formula	symmetry	case	method	remark	surface energy σ [J m⁻²]
Bi3Sb	R3m	(11-20) surface	r2SCAN+rVV10	perhaps lowered by a distortion	0.56
GeAsSe	Pnna	(001) surface	r2SCAN+rVV10	-	0.15
Sr-Co-In compound SrCo2In9	P6/mmm	(11-21) surface plane, nonmagnetic calculation	r²SCAN	-	0.77
Mn6Co6Ga3Ge (manganese cobalt gallium germanide)	R-3m	(11-20) surface plane	r²SCAN	-	1.84
Sn5SbTe4	I4/mmm	(110) surface plane	r²SCAN	-	0.24
Cu2Al2Te3S	C2	(001) surface plane	r²SCAN	-	0.43
Ag2HgSnTe2Se2	C2	(100) surface plane	r2SCAN+rVV10	-	0.38
calcite-type vanadium borate	R-3c	(10-14) surface plane	r²SCAN	-	1.04
Ca2TaMoO6 (calcium tantalum molybdenum oxide)	P2_1/c	(001) surface plane	r2SCAN+U	-	1.44
Y-Mg-In compound Y5MgIn3	P6_3/mcm	(11-22) surface plane	r²SCAN	-	1.10
BaLa4Ti4O15 (barium lanthanum titanium oxide)	P3c1	(01-16) surface plane	r²SCAN	-	1.13
Cu2CdSiTe2S2	Fmm2	(001) surface plane	r²SCAN	-	0.33